- GeSiZr (P$\bar{6}$m2): r²SCAN, from the Fermi surface average Drude plasma frequency 6.94 eV
- Ti4GeN3 (P63/mmc): r²SCAN, from the Fermi surface average Drude plasma frequency 4.33 eV
- strontium tantalum oxide Sr$_{3}$Ta$_{5}$O$_{15}$ (P4/mbm): r²SCAN, from the Fermi surface average Drude plasma frequency 2.21 eV
- A15 Mo3Sn (Pm-3n): r²SCAN, from the Fermi surface average Drude plasma frequency 5.33 eV
- Li-Sr-Ag compound Li$_{3}$Sr$_{3}$Ag (Imm2): r²SCAN, from the Fermi surface average Drude plasma frequency 3.39 eV
- actinium palladium germanide AcPd$_{2}$Ge$_{2}$ (C2/c): r²SCAN, from the Fermi surface average Drude plasma frequency 3.49 eV
- kotulskite (PdTe) (P63/mmc): r²SCAN, from the Fermi surface average Drude plasma frequency 5.54 eV
- InTa2Se4 (Imm2): r²SCAN+rVV10, from the Fermi surface average Drude plasma frequency 2.16 eV
- titanium tungsten carbide Ti$_{3}$WC$_{4}$ (R$\bar{3}$m): r²SCAN, from the Fermi surface average Drude plasma frequency 4.37 eV
- Zr-Rh-Zn compound ZrRh$_{6}$Zn (P4/mmm): r²SCAN, from the Fermi surface average Drude plasma frequency 4.87 eV
- indium telluride In$_{3}$Te$_{2}$ (R$\bar{3}$m): r²SCAN, from the Fermi surface average Drude plasma frequency 2.13 eV
- NiAs-type ScTe (P63/mmc): r²SCAN, from the Fermi surface average Drude plasma frequency 3.09 eV
- MgSn2As2 (R-3m): r²SCAN+rVV10, from the Fermi surface average Drude plasma frequency 3.71 eV
- Ti3MoN4 (Pm-3m): r²SCAN, from the Fermi surface average Drude plasma frequency 7.48 eV
- Li-Ba-Bi compound Li$_{4}$Ba$_{3}$Bi$_{4}$ (Immm): r²SCAN+rVV10, from the Fermi surface average Drude plasma frequency 1.34 eV
- copper niobium telluride CuNbTe$_{2}$ (P2$_{1}$/m): r²SCAN+rVV10, from the Fermi surface average Drude plasma frequency 2.02 eV
- barium bismuth oxide Ba$_{3}$Bi$_{4}$O$_{12}$ (Im$\bar{3}$m): r²SCAN, from the Fermi surface average Drude plasma frequency 3.16 eV
- yttrium copper germanide YCu$_{2}$Ge$_{2}$ (I4/mmm): r²SCAN+rVV10, from the Fermi surface average Drude plasma frequency 4.75 eV
- Ir-Ti-Al compound Ir$_{2}$TiAl (I4/mmm): r²SCAN, from the Fermi surface average Drude plasma frequency 4.87 eV
- Ti-Re-Al compound Ti$_{5}$Re$_{4}$Al (P4/mmm): r²SCAN, from the Fermi surface average Drude plasma frequency 4.81 eV
- calcium gold silicide CaAu$_{4}$Si$_{2}$ (Cmmm): r²SCAN, from the Fermi surface average Drude plasma frequency 6.05 eV
- Ta-Au compound TaAu$_{3}$ (Pm$\bar{3}$m): r²SCAN, from the Fermi surface average Drude plasma frequency 2.46 eV
- platinum sulfide Pt$_{3}$S$_{2}$ (R32): r²SCAN, from the Fermi surface average Drude plasma frequency 3.23 eV
- ZrNbP (Pnma): r²SCAN, from the Fermi surface average Drude plasma frequency 3.23 eV
- Nb4Ru (C2/m): r²SCAN, from the Fermi surface average Drude plasma frequency 5.88 eV
- zinc indium sulfide ZnIn$_{5}$S$_{8}$ (F$\bar{4}$3m): r²SCAN+rVV10, from the Fermi surface average Drude plasma frequency 2.95 eV
- nickel gallium germanide Ni$_{4}$GaGe$_{3}$ (Pmc2$_{1}$): r²SCAN+rVV10, from the Fermi surface average Drude plasma frequency 4.50 eV
- palladium telluride Pd$_{8}$Te (I4/mmm): r²SCAN+rVV10, from the Fermi surface average Drude plasma frequency 4.38 eV
- Ti-Nb-Bi compound Ti$_{2}$NbBi (P4$_{2}$/mmc): r²SCAN, from the Fermi surface average Drude plasma frequency 2.92 eV
- Sc-Nb-Ru compound ScNbRu$_{2}$ (Fm$\bar{3}$m): r²SCAN, from the Fermi surface average Drude plasma frequency 2.82 eV
- TaNb2Au (Cmmm): r²SCAN, from the Fermi surface average Drude plasma frequency 5.31 eV
- Ca-Y-Al compound CaYAl$_{4}$ (F$\bar{4}$3m): r²SCAN, from the Fermi surface average Drude plasma frequency 4.33 eV